DFT results

We ran r²SCAN on monoclinic ZrBi3N (space group P2/m) and found that its net spin moment is 0.00 μB per atom.
When monoclinic TaW3O12(NO2) (space group C2) is calculated with r2SCAN+U, the volume per atom is 14.6 A^3/atom.